Calculated properties

With r²SCAN, we obtain for YSc (No. 51) a reflectance at a wavelength of 450 nm of 58 %, a reflectance at a wavelength of 550 nm of 53 %, a reflectance at a wavelength of 633 nm of 54 % and a reflectance at a wavelength of 650 nm of 53 %.
Calculations on BaSrAgSn (No. 216) with r²SCAN yield a reflectance at a wavelength of 450 nm of 60 %, a reflectance at a wavelength of 550 nm of 47 %, a reflectance at a wavelength of 633 nm of 37 % and a reflectance at a wavelength of 650 nm of 42 %.
With r²SCAN, we obtain for Cu<sub>3</sub>Al (No. 194) a reflectance at a wavelength of 450 nm of 37 %, a reflectance at a wavelength of 550 nm of 64 %, a reflectance at a wavelength of 633 nm of 84 % and a reflectance at a wavelength of 650 nm of 86 %.
With r²SCAN, we obtain for Ca<sub>2</sub>Au<sub>4</sub>In<sub>3</sub> (No. 64) a reflectance at a wavelength of 450 nm of 69 %, a reflectance at a wavelength of 550 nm of 73 %, a reflectance at a wavelength of 633 nm of 75 % and a reflectance at a wavelength of 650 nm of 75 %.
Calculations on Mg<sub>6</sub>NiCu<sub>5</sub> (No. 71) with r²SCAN yield a reflectance at a wavelength of 450 nm of 77 %, a reflectance at a wavelength of 550 nm of 78 %, a reflectance at a wavelength of 633 nm of 71 % and a reflectance at a wavelength of 650 nm of 71 %.
With r²SCAN, we obtain for BaCo<sub>2</sub>Al<sub>9</sub> (No. 191) a reflectance at a wavelength of 450 nm of 54 %, a reflectance at a wavelength of 550 nm of 59 %, a reflectance at a wavelength of 633 nm of 60 % and a reflectance at a wavelength of 650 nm of 60 %.
With r²SCAN, we obtain for YNi<sub>2</sub>RuGa<sub>4</sub> (No. 166) a reflectance at a wavelength of 450 nm of 46 %, a reflectance at a wavelength of 550 nm of 48 %, a reflectance at a wavelength of 633 nm of 53 % and a reflectance at a wavelength of 650 nm of 54 %.
With r²SCAN, we obtain for Pd3Au (Imm2) a reflectance at a wavelength of 450 nm of 59 %, a reflectance at a wavelength of 550 nm of 62 %, a reflectance at a wavelength of 633 nm of 64 % and a reflectance at a wavelength of 650 nm of 64 %.
With r²SCAN, we obtain for BaRu4Sb12 (Im-3) a reflectance at a wavelength of 450 nm of 55 %, a reflectance at a wavelength of 550 nm of 51 %, a reflectance at a wavelength of 633 nm of 48 % and a reflectance at a wavelength of 650 nm of 48 %.
Calculations on ZrCu6Zn6 (Immm) with r²SCAN yield a reflectance at a wavelength of 450 nm of 55 %, a reflectance at a wavelength of 550 nm of 66 %, a reflectance at a wavelength of 633 nm of 70 % and a reflectance at a wavelength of 650 nm of 71 %.
With r²SCAN, we obtain for MgAg4Sb2 (R-3m) a reflectance at a wavelength of 450 nm of 60 %, a reflectance at a wavelength of 550 nm of 57 %, a reflectance at a wavelength of 633 nm of 55 % and a reflectance at a wavelength of 650 nm of 54 %.
With r²SCAN, we obtain for Ba2CuZn3Sn4 (P-4m2) a reflectance at a wavelength of 450 nm of 55 %, a reflectance at a wavelength of 550 nm of 51 %, a reflectance at a wavelength of 633 nm of 50 % and a reflectance at a wavelength of 650 nm of 49 %.
With r²SCAN, we obtain for HfTi2AlC (P4/mmm) a reflectance at a wavelength of 450 nm of 54 %, a reflectance at a wavelength of 550 nm of 50 %, a reflectance at a wavelength of 633 nm of 48 % and a reflectance at a wavelength of 650 nm of 47 %.
Calculations on La6Pt2Se3S (C2/m) with r2SCAN+rVV10 yield a reflectance at a wavelength of 450 nm of 21 %, a reflectance at a wavelength of 550 nm of 17 %, a reflectance at a wavelength of 633 nm of 22 % and a reflectance at a wavelength of 650 nm of 25 %.
Calculations on ZrPtAuIn (No. 216) with r²SCAN yield a reflectance at a wavelength of 450 nm of 44 %, a reflectance at a wavelength of 550 nm of 47 %, a reflectance at a wavelength of 633 nm of 51 % and a reflectance at a wavelength of 650 nm of 52 %.
Calculations on NiAuO<sub>2</sub> (No. 166) with r2SCAN+U yield a reflectance at a wavelength of 450 nm of 22 %, a reflectance at a wavelength of 550 nm of 16 %, a reflectance at a wavelength of 633 nm of 11 % and a reflectance at a wavelength of 650 nm of 13 %.